Simulation summary

Pt [Fm-3m], free-standing 0.58 nm diameter [111] nanowire, 12 atoms per repeat, 300 K, current along the wire by r2SCAN on rescaled PBEsol geometries (remark: not checked against measurements; its moments gain little, and may vanish with more k-points) → G_ball 2.94 G₀, area-normalized ballistic conductance 0.845 ×10¹⁵ S/m², area-normalized ballistic conductance relative to bulk 0.422, relative conductivity σ/σ_bulk (constant-τ approximation, same τ for both) 0.372, G↑/(G↑ + G↓) in the ballistic limit (↑ = majority spin) 56 %